LaMn4Al8 (I4/mmm): theory against experiment

Lattice constant c
- calculated, PBE: 5.076 Å
- calculated, PBEsol: 5.134 Å
- measured: 5.16 Å (ThMn12 type)

Lattice constant a
- calculated, PBEsol: 8.839 Å
- calculated, PBE: 8.981 Å
- measured: 9.02 Å (ThMn12 type)